Within PBE0-D4//rev-vdW-DF2, solid Sn(C5H8NS2)(Me)2Cl (C5H8NS2 has SMILES S=C([S-])N1CCCC1) (molecular crystal, SG P-1, 2 f.u./primitive cell) (remark: the same calculation in rev-vdW-DF2 missed its lab check on differences between like compounds; melting and decomposition are ignored; this method overstates metal-organics' vapor pressures, on average over tenfold) is found to have a vapour pressure at 25 °C expressed as log₁₀(p/Pa) of -2.5, a vapour pressure at 100 °C expressed as log₁₀(p/Pa) of 1.4, a vapour pressure at 150 °C expressed as log₁₀(p/Pa) of 3.3, a vapour pressure at 200 °C expressed as log₁₀(p/Pa) of 4.7 and a temperature for a sublimation pressure of 1 Torr of 390 K.

Within r2SCAN-D4//rev-vdW-DF2, solid Al2(C7H13N2)2(Me)4 (C7H13N2 has SMILES CC(C)[N-]C1=NCCC1) (molecular crystal, SG P21/c, 2 f.u./primitive cell) (remark: the same calculation in rev-vdW-DF2 missed its lab check on differences between like compounds; melting and decomposition are ignored; this method overstates metal-organics' vapor pressures, on average over tenfold) is found to have a vapour pressure at 25 °C expressed as log₁₀(p/Pa) of -1.5, a vapour pressure at 50 °C expressed as log₁₀(p/Pa) of 0.0, a vapour pressure at 100 °C expressed as log₁₀(p/Pa) of 2.5, a vapour pressure at 150 °C expressed as log₁₀(p/Pa) of 4.4 and a temperature for a sublimation pressure of 1 Torr of 364 K.

Within PBE0-D4//rev-vdW-DF2, the solid phase of Nb4Cl16F4 (1 formula unit per primitive cell of the P-1 molecular crystal) (remark: the same calculation in rev-vdW-DF2 missed its lab check on differences between like compounds; melting and decomposition are ignored) is found to have a vapour pressure at 25 °C expressed as log₁₀(p/Pa) of 0.8, a vapour pressure at 75 °C expressed as log₁₀(p/Pa) of 2.8, a vapour pressure at 125 °C expressed as log₁₀(p/Pa) of 4.3 and a temperature for a sublimation pressure of 1 Torr of 329 K.

solid C4H11ClGe (SMILES [CH3][Ge]([CH3])([CH3])[CH2]Cl) (molecular crystal, space group Pna21, 4 formula units per primitive cell, hypothetical packing copied from the Si analogue) was studied in r2SCAN-D4//rev-vdW-DF2 (remark: the same calculation in rev-vdW-DF2 missed its lab check on differences between like compounds; melting and decomposition are ignored), where its vapour pressure at -100 °C expressed as log₁₀(p/Pa) equals -0.5, its vapour pressure at -50 °C expressed as log₁₀(p/Pa) equals 2.9, its vapour pressure at 0 °C expressed as log₁₀(p/Pa) equals 5.1, its vapour pressure at 25 °C expressed as log₁₀(p/Pa) equals 5.9 and its temperature for a sublimation pressure of 1 Torr equals 209 K.

Within r2SCAN-D4//rev-vdW-DF2, solid BiBr3 (molecular crystal, space group P21/c, 4 formula units per primitive cell) (remark: the same calculation in rev-vdW-DF2 missed its lab check on differences between like compounds; melting and decomposition are ignored; the crystal's bond lengths may be wrong, to judge by measurements; the molecule's bonding changes as it leaves the crystal) is found to have a vapour pressure at 25 °C expressed as log₁₀(p/Pa) of -4.3, a vapour pressure at 200 °C expressed as log₁₀(p/Pa) of 2.7, a vapour pressure at 250 °C expressed as log₁₀(p/Pa) of 3.9, a vapour pressure at 300 °C expressed as log₁₀(p/Pa) of 4.8 and a temperature for a sublimation pressure of 1 Torr of 450 K.

solid Cu(tfac)2 (1 formula unit per primitive cell of the P-1 molecular crystal) was studied in r2SCAN+rVV10//rev-vdW-DF2 (remark: the same calculation in rev-vdW-DF2 missed its lab check on differences between like compounds; melting and decomposition are ignored; a very soft mode may overstate the entropy and pressure), where its vapour pressure at 25 °C expressed as log₁₀(p/Pa) equals -6.5, its vapour pressure at 75 °C expressed as log₁₀(p/Pa) equals -2.9, its vapour pressure at 125 °C expressed as log₁₀(p/Pa) equals -0.3, its vapour pressure at 175 °C expressed as log₁₀(p/Pa) equals 1.8 and its temperature for a sublimation pressure of 1 Torr equals 457 K.

solid Ge2H6S (SMILES [GeH3][S][GeH3]) (molecular crystal, space group Pbcn, 8 formula units per primitive cell, hypothetical packing copied from the Si analogue) was studied in r2SCAN+rVV10//rev-vdW-DF2 (remark: the same calculation in rev-vdW-DF2 missed its lab check on differences between like compounds; melting and decomposition are ignored), where its vapour pressure at -100 °C expressed as log₁₀(p/Pa) equals -2.2, its vapour pressure at -50 °C expressed as log₁₀(p/Pa) equals 1.6, its vapour pressure at 0 °C expressed as log₁₀(p/Pa) equals 3.9, its vapour pressure at 25 °C expressed as log₁₀(p/Pa) equals 4.8 and its temperature for a sublimation pressure of 1 Torr equals 233 K.

Within r2SCAN-D4//rev-vdW-DF2, solid C2H8ClNOSi (SMILES C[N+]1(C)O[SiH2-]1Cl) (molecular crystal, SG P-1, 2 f.u./primitive cell) (remark: the same calculation in rev-vdW-DF2 missed its lab check on differences between like compounds; melting and decomposition are ignored; the molecule's bonding changes as it leaves the crystal) is found to have a vapour pressure at -50 °C expressed as log₁₀(p/Pa) of 1.4, a vapour pressure at 0 °C expressed as log₁₀(p/Pa) of 3.9, a vapour pressure at 25 °C expressed as log₁₀(p/Pa) of 4.8, a vapour pressure at 50 °C expressed as log₁₀(p/Pa) of 5.6 and a temperature for a sublimation pressure of 1 Torr of 236 K.